Simulation summary

Formula; Space group; Functional; Formation energy [eV/atom]
Ta3GaC2; P63/mmc; GGA-PBEsol; -0.63
Rb3AsS4; I-43m; r²SCAN; -1.03